First-principles data

[HSE06] In₆TeS₂Se₃, Cl-for-Se substitution (site 1 of 3) in a sheet, 11.1% Cl-doped: calculated gap between filled and empty levels = 0.000 eV
[HSE06] PdGeS3, Au substituting for Pd in a sheet, 1 in 4: calculated gap between filled and empty levels = 0.000 eV
[HISS] Pb₂Sn₂S₃Se (space group No. 99), neutral Se antisite on the S site (site 1 of 3), 32-atom simulation cell: calculated gap between filled and empty levels = 0.344 eV
[r2SCANh] BaSrCu (space group No. 1) (remark: doubtful): calculated gap between filled and empty levels = 0.161 eV
[DD-RSH-CAM] fergusonite LaNbO4 (space group C2/c), K substituting for La, 1 in 4: calculated gap between filled and empty levels = 0.000 eV, net spin moment of the cell = 2 μB, largest spin moment on one atom = 0.582 μB
[TM] MgZn₆O₇ (space group No. 160), Al-for-Zn substitution (site 2 of 6), 16.7% Al-doped: calculated gap between filled and empty levels = 0.000 eV
[GAM] RhCo₃Sb₁₂ (space group No. 148): calculated gap between filled and empty levels = 0.000 eV
[PBEsol] Ba₃SiO (space group No. 74), neutral Ba vacancy (site 1 of 2), 30-atom simulation cell (remark: doubtful: the moment doesn't fit the electron count, so bands are partly filled on this k-mesh): calculated gap between filled and empty levels = 0.000 eV
[HSE06] Y3TaO7 (space group Cmcm), Hf substituting for Ta, 1 in 4: calculated gap between filled and empty levels = 0.000 eV, largest spin moment on one atom = 0.236 μB
[GAM] RbCdCrCl6 (space group P312), Mn substituting for Cr, 1 in 6: calculated gap between filled and empty levels = 0.428 eV
[AM05] InGa₂AsSb₂ (space group No. 6): calculated gap between filled and empty levels = 0.000 eV
[revTPSS] Rb₂AgFeF₆ (space group No. 225), Hg-for-Ag substitution, 1 out of 4 (remark: not the ground state): calculated gap between filled and empty levels = 0.000 eV